First-principles data

crystal, system, functional, remark, "O 1s binding energy shift without final-state effects, relative to the O average in the defect-free film [eV]", "O 1s binding energy shift without final-state effects, relative to the same atom in the absence of the defect [eV]"
amorphous gallium zinc oxide with an atomic Ga:Zn ratio of 1:2, "O atom (bonded to 2 Ga and 2 Zn; to 2 Ga and 1 Zn without the defect; 3.14 Å from the defect) at an O vacancy (charge 0; the missing O was bonded to 1 Ga and 3 Zn; nearest metals Zn at 1.5 Å, Ga at 1.7 Å, Zn at 2.2 Å, Zn at 2.2 Å and Zn at 3.3 Å)", r²SCAN, not checked against measurements; a learned potential made the glass; with the core hole its sign may differ, 0.19, 0.17